{"formula": "wurtzite gallium(III) nitride", "case": "substitutional P impurity at the N site paired with a N interstitial, charge +1, atom: P with 2 N at 1.74 to 1.78 Å and 4 Ga at 2.11 to 2.67 Å, part of the defect", "xc": "r²SCAN ΔSCF", "remark": "such values missed their lab check, which had only other elements", "P 2p core-level binding energy shift relative to substitutional P on the Ga site in charge state +2 [eV]": -4.01, "initial-state P 2p binding-energy shift with respect to the P_Ga defect with charge +2 [eV]": -3.69, "final-state component of the P 2p CLS (vs. P_Ga with q = +2) [eV]": -0.32}
{"formula": "α-quartz silicon dioxide", "case": "substitutional P impurity at the Si site paired with an O interstitial, charge +1, atom: P with 4 O at 1.52 to 1.58 Å, part of the defect", "xc": "HSE06 ΔSCF on r²SCAN geometries", "remark": "such values missed their lab check, which had only other elements", "P 2p core-level binding energy shift relative to substitutional P on the Si site in charge state +1 [eV]": -0.14}